Computed values

Sb₂Te₃, Sb PKA, tetradymite structure, bonded to 6 Te, 140-atom cell at 0 K, at r2SCAN+rVV10's lattice, kicked along [-0.38 -0.62 1 0.15], 31° from pointing at a bonded neighbour, on a line that passes 1.5 Å from the Te atom 2.6 Å ahead, one trajectory after a recoil of 7.57 eV
functional: r²SCAN molecular dynamics
PKA displacement at t = 80.4 fs: 1.70 Å
PKA displacement at t = 116.24 fs: 2.01 Å
PKA displacement at t = 176.24 fs: 2.41 Å
PKA displacement at t = 258.74 fs: 2.70 Å
PKA displacement at t = 386.24 fs: 2.79 Å
PKA displacement at t = 573.74 fs: 2.82 Å

luzonite-type AlAs₄Ga₃, Cr replacing Ga (CrGa), an ordered alloy
functional: HSE06 hybrid DFT
remark: this method missed its lab check on levels
zero-phonon transition energy for electron capture by the q = 0 defect: 0.99 eV
reorganization energy for electron capture by the q = 0 defect: 0.15 eV
average phonon energy for electron capture in charge state 0: 26 meV
Huang–Rhys factor (lower bound) for electron capture in the 0 charge state: 5.9
classical activation energy for non-radiative electron capture by a centre of charge 0: 1.18 eV
PL band maximum ħω_max for radiative capture of a CBM electron in charge state 0: 0.84 eV

alpha-Al2O3 (space group R-3c), N on O's site, net spin 1 μB at charge +4 and 0 μB at charge +3
functional: HISS
remark: it has rearranged away from the named sites; the same atoms are lower as another defect; an unsure charge correction; such values missed their lab check
vertical emission energy for radiative capture of an electron by the defect in charge state +4: 6.63 eV
vertical optical transition energy for hole ionization at q = +4: 2.81 eV

gas-phase dissociative ionization e⁻ + CrCp(CO)2(NO) → Cr(CO)2(NO) + Cp⁺ + 2 e⁻
functional: B2GP-PLYP-D3(BJ)//ωB97X-D3(BJ)
remark: not checked against measurements; the double hybrid and the other functionals disagree
0 K thermochemical threshold energy: 14.87 eV

freestanding monolayer h-BN, one impact of a neutral 15 eV Ar atom, incident along the normal, aimed at a point 0.1 Å from the middle of the widest gap between the top atoms, on a line that passes 1.35 Å from N at the top and 1.38 Å from B at the top, slab at 0 K, at the moment of the greatest force on the projectile
functional: PBEsol on r²SCAN geometries
remark: not checked against measurements; one trajectory, not a mean
E_pot relative to the resting slab plus the isolated projectile: 8.18 eV

[Te(C₂H₃O₂)(OH)₃(H₂O)] species in an aqueous medium, distorted square pyramidal, singlet, ligand bound by 1 carboxyl O; ligand, in any protonation state: acetate
functional: ωB97M-V/SMD//B3LYP-D4 with no outer waters
HOMO eigenvalue: -10.135 eV
LUMO energy level (E_LUMO, potentially a diffuse state): 0.553 eV
implicit solvation energy: -128.7 kJ mol⁻¹
dipole moment μ: 8.71 D

half-monolayer (2×1) phase of O in triply coordinated sites on W(110), F atom (in F5Mo; bonded to Mo; F-Mo 1.85 Å; one of 2 alike) of reacted MoF6 (split into F5Mo (on O and W) and F (on W)), coverage 0.88 per nm²
functional: r²SCAN on r²SCAN+rVV10 geometries
remark: other products may be lower
initial-state Bader charge of F (no core hole): -0.57 e
final-state Bader charge of F, including the core-hole charge: 0.03 e
Bader electron gain ΔN of the adsorbate in response to core ionization (overestimates the transferred charge): 0.83

amorphous gallium zinc oxide with an atomic Ga:Zn ratio of 1:2, O atom (bonded to 1 Ga and 3 Zn; 2.87 Å from the defect) at interstitial H (charge +1; as a hydroxyl; nearest metals Zn at 2.5 Å, Zn at 2.5 Å, Zn at 2.5 Å, Zn at 2.8 Å and Zn at 2.8 Å)
functional: r2SCAN meta-GGA
remark: not checked against measurements; a learned potential made the glass; without the cell's charged background, about 0.2 eV higher per unit of positive charge; with the core hole its sign may differ
initial-state O 1s core-level binding energy shift relative to the O average in the defect-free film: 0.36 eV
O 1s BE shift (initial state only, same atom, defective minus pristine): -0.09 eV

amorphous indium gallium oxide with an atomic In:Ga ratio of 1:2, O atom (neighbours Ga at 1.81 Å (which has 4 O), In at 2.08 Å (5 O), In at 2.26 Å (5 O); 2.54 Å from the defect) at an O vacancy (charge 0; the missing O was bonded to 2 In and 1 Ga; nearest metals Ga at 1.5 Å, In at 1.8 Å, In at 2.3 Å, Ga at 3.4 Å and Ga at 3.4 Å)
functional: HSE06 on r²SCAN geometries
remark: such values missed their lab check; a learned potential made the glass
¹⁷O NMR quadrupolar coupling parameter C_Q: 6.39 MHz
asymmetry parameter η of the electric field gradient tensor: 0.40

(001)-oriented polar orthorhombic ZrO₂ (space group Pca2_1) between short-circuited titanium-terminated TiN(111) electrodes, 10 cation planes thick, rock-salt TiN strained to fit the film, abrupt single-domain model, polarization counted from cubic fluorite
functional: r²SCAN+rVV10
remark: not checked against measurements
through-thickness strain in the middle of the film relative to bulk strained to the same in-plane lattice: 0.1 %
bulk-averaged out-of-plane polar cation–anion offset Δz_bulk: 0.29 Å

amorphous InGaZnO4 (cooled at 270 K/ps), O atom (neighbours Ga at 1.90 Å (which has 4 O), Ga at 1.91 Å (4 O), Zn at 2.11 Å (5 O), In at 2.27 Å (5 O)), defect-free, quenched sample 7, 1 eV broadening, energy scale calibrated to ZnO's measured peak
functional: r²SCAN with half a core hole
remark: such values missed their lab check; a learned potential made the glass
leading-edge position of the O K-edge XAS at σ_abs = 0.25 Mb: 532.45 eV
absorption-weighted mean photon energy ⟨E⟩ at the O K edge from 528 to 548 eV: 539.02 eV
O K-edge XAS peak position (1st of 3 peaks): 535.0 eV
energy of the 2nd of 3 maxima in the oxygen K-edge X-ray absorption spectrum: 537.0 eV
E_peak (O K-edge absorption, peak 3 of 3): 538.9 eV

H₂* on PF₃-precovered Ru(0001), 2.9 PF₃ nm⁻², 1.02 nm² cell
functional: r²SCAN+rVV10//rev-vdW-DF2
remark: the same calculation in rev-vdW-DF2 missed its lab check on clean surfaces; it may split as it lands
change in E_ads with respect to the pristine surface (positive = less strongly bound): -0.01 eV

hexagonal La₂O₃ (space group P3̄m1), Zn replacing La (ZnLa), charge +2, spin 3/2, about C3v symmetry, nucleus: O with 4 La at 2.29 to 2.47 Å, 4.93 Å from the atom with the most spin, mean of 3 alike
functional: r²SCAN on HSE06 geometries
remark: a lower, rearranged state exists; the ground state is unsure
CQ(¹⁷O): -0.33 MHz
N↑ − N↓ in the atom's Voronoi cell: 0.031 electrons

Ni in the Σ17 (410)[001] symmetrical tilt grain boundary of fcc Cu, substituting for Cu, 3.79 solute atoms per nm²
functional: r²SCAN + Landauer transport
remark: this method missed its lab check on pure metals' clean boundaries; the solute hardly binds there; the solute's site lies off the boundary plane; may not be converged
solute contribution to the specific grain boundary resistance: 0.072 fΩ m²
specific resistance (resistance × area): 0.201 fΩ m²
electron reflection coefficient R (mean): 18.6 %
Landauer conductance divided by cross-sectional area: 0.9248 ×10¹⁵ S/m²

amorphous Si₃N₄ surface terminated with 4.3 NH₂ and 4.3 NH per nm², etch step (*N)Si(OH)3 + H2O(g) → *NH + Si(OH)4(g) (H2O breaking the last Si-N back bond; once the site has reacted with 2 H2O), at the Si that starts bonded to O at 1.63, O at 1.64, O at 1.64 and N at 1.71 Å, whose 1.71 Å bond breaks, 1.16 nm² cell
functional: HSE06-D3(BJ)//r²SCAN+rVV10
remark: its edge-sharing tetrahedra may be unusually reactive; one patch of a glass that a learned potential made; one site of one small amorphous model; the surface is metastable, as it has a lower form
calculated band gap Eg of the thin slab after reaction (surface states included, any gas-phase product removed): 4.42 eV
E_HOMO of the reacted slab (E_vac = 0, any gas product removed): -5.30 eV
bottom of the slab's unoccupied states relative to vacuum at the end of the step, with any evolved gas removed: -0.88 eV

bilayer with HfSe₂ below and SnSSe above, AbC BaC stacking, SnSSe layered S-Sn-Se from the bottom, sites lettered from the bottom, anions in capitals, strained to a common lattice
functional: rev-vdW-DF2
remark: not checked against measurements
electrostatic potential offset between vacuum plateaus (top minus bottom): 168.6 mV
wavenumber of the rigid-layer shear mode: 13.4 cm-1
wavenumber of the rigid-layer breathing mode: 28.4 cm-1